| Formula | Symmetry | Case | Theory | Remark | E_surf [J m⁻²] |
|---|---|---|---|---|---|
| MgZn4Se5 | I-4 | (100) surface | r²SCAN | - | 0.55 |
| Zn3Au2Y | P6/mmm | (10-13) surface plane | r²SCAN | perhaps lowered by a distortion | 1.33 |
| Rh3Te2 | Cmcm | (1 0 0) surface plane | r²SCAN+rVV10 | - | 1.09 |
| RbSbBrF3 | P-1 | (1 -1 1) surface plane | r²SCAN+rVV10 | - | 0.24 |
| Cr5B3 | I4/mcm | (1 0 5) surface plane, spin-restricted | r²SCAN | - | 3.88 |
| SrAl2O4 | P21/c | (010) surface | r²SCAN | - | 1.47 |
| KNaSO4 | P3m1 | (11-20) surface | r²SCAN+rVV10 | - | 0.50 |
| Hf2Si | I4/mcm | (2 1 1) surface plane | r²SCAN | - | 2.27 |
| Ir3NdBa4O12 | C2/m | (1 1 0) surface plane | r²SCAN | - | 0.99 |
| KNb3O8 | P21/c | (001) surface | r²SCAN | - | 0.42 |
| BiSb2Se4 | R-3m | (0001) surface plane | r²SCAN+rVV10 | - | 0.16 |
| SrZn2N2 | P-3m1 | (10-11) surface | r²SCAN | - | 0.71 |